Simulation summary

Within DFT-r2SCAN, Ni6TiSi [Fm-3m, cubic] is found to have a formation enthalpy of -0.4 eV atom⁻¹.
Within DFT-r2SCAN, Fe2AlSn [P-3m1] is found to have a formation enthalpy of -0.1 eV atom⁻¹.
As2TeS2 [Cc] was studied in optB86b-vdW, where its formation enthalpy equals 0.0 eV atom⁻¹.
SnIn3Fe3CoO12 [P63mc, hexagonal] was studied in r2SCAN+U, where its formation enthalpy equals -1.8 eV atom⁻¹.
The (101) surface plane of SnPdRh [Pnma, orthorhombic] was studied in DFT-r2SCAN, where its workfunction equals 4.6 eV.
Sn6TlCo2La3 [Cmmm, orthorhombic] was studied in DFT-r2SCAN (remark: the magnetic order is undecided), where its net spin moment equals 0.1 μB/atom.
Bi2Ag2O3 [P1, triclinic] was studied in r2SCAN+rVV10, where its D_calc equals 9.21 g/cm^3, its formation energy with respect to competing phases equals 75 meV/atom, its cohesive energy (E_coh) equals 3.74 eV atom⁻¹ and its DOS(E_F) equals 0.09 per eV per atom.
Within r2SCAN+U, InCoLaO5 [P21/c, monoclinic] is found to have a maximum local magnetic moment of 1.08 μB, a magnetization of 0.03 T and an energy of the lowest non-ferromagnetic order relative to the ferromagnetic state of -1 meV per magnetic atom.
CdI2-type nickel dioxide was studied in r2SCAN+rVV10, where its modulus of elasticity in shear equals 54 GPa and its Young's modulus (Y) equals 134 GPa.
Within DFT-r2SCAN, the (213) surface plane of ZnPd2Ni [Fm-3m, cubic] is found to have a surface energy of 1.7 J/m².
Li7O2 [P-3m1, trigonal] was studied in DFT-r2SCAN, where its D_calc equals 1.19 g/cm^3, its formation energy with respect to competing phases equals 14 meV/atom, its cohesive energy (E_coh) equals 3.17 eV atom⁻¹ and its DOS(E_F) equals 0.16 per eV per atom.
MoZrAlS5 [P1, triclinic] was studied in r2SCAN+rVV10, where its atomic volume equals 20 Å³/atom.
The (100) surface of LaCo4Ru [Cmmm] was studied in DFT-r2SCAN, where its workfunction equals 3.8 eV.
Within DFT-PBEsol, Ru3La2Ge [R-3m, rhombohedral] is found to have an atomic volume of 18 Å³/atom.
Within DFT-r2SCAN, TaAu2 [P6/mmm] is found to have a D_calc of 18.59 g/cm^3, a formation energy with respect to competing phases of 43 meV/atom, a cohesive energy (E_coh) of 4.99 eV atom⁻¹ and a DOS(E_F) of 0.27 per eV per atom.
Within r2SCAN+U+rVV10, Fe4SI6 [C2, monoclinic] is found to have a modulus of elasticity in shear of 9 GPa and a Young's modulus (Y) of 22 GPa.
ZnSi2Bi2 [P1, triclinic] was studied in r2SCAN+rVV10, where its atomic volume equals 25 Å³/atom.
MgMnTa2Se6 [P3] was studied in r2SCAN+rVV10, where its formation enthalpy equals -1.0 eV atom⁻¹.
AuTi2Mg [Pm, monoclinic] was studied in DFT-r2SCAN, where its formation enthalpy equals -0.3 eV atom⁻¹.
Within DFT-r2SCAN, the (10-10) surface plane of Al2Cr3Ti [P-3m1, trigonal] is found to have a surface energy of 2.0 J/m².
MoSnO3 [P-1, triclinic] was studied in r2SCAN+rVV10, where its formation enthalpy equals -1.8 eV atom⁻¹.
Fe6Ba2O11 [P321, trigonal] was studied in r2SCAN+U, where its energy gain of the lowest magnetic state found (collinear or noncollinear) over the trial's own order equals 14.9 meV per magnetic atom, its non-collinear energy gain ΔE at fixed cell and atomic positions equals 17.9 meV per magnetic atom, its angle between the nearest non-collinear spins equals 120 degrees, its energy gain of noncollinear order over the lowest collinear state equals 14.9 meV per magnetic atom, its stabilisation energy of non-coplanar magnetic order with respect to the lowest-energy planar or collinear order equals 0.0 meV per magnetic atom and its stabilization energy of the lowest collinear or noncollinear state relative to the ferromagnet equals 288 meV per magnetic atom.
Fe2TmTe4 [P-3m1, trigonal] (double counting: fixed, bands: pbesol, kelvin: 600) was studied in PBEsol+DMFT at 600 K with a fixed double counting (remark: 4f levels left out; 4f moments left out), where its smaller of the magnetic-ion shares of the valence and conduction band edge states in DMFT, taken as 0 when no gap exists or a wide band sets it equals 0.00 % and its DMFT average long-lived local moment per Fe atom equals 2.90 μB.
Within DFT-r2SCAN, Co3B2 [Cmc21, orthorhombic] is found to have a D_calc of 7.83 g/cm^3, a formation energy with respect to competing phases of 85 meV/atom, a cohesive energy (E_coh) of 5.46 eV atom⁻¹ and a DOS(E_F) of 0.41 per eV per atom.